Calculated properties

Compound & Symmetry & Theory & Hole band mass in a direction inclined at 5° to [001] [m_0] & Valence-band hole effective mass at an angle of 5° to the reciprocal axis a* [m_0] & Hole effective mass along b [m_0] \\
\hline
Na3BP2 & P21/c & r2SCAN & 0.82 & 1.5 & 3.7 \\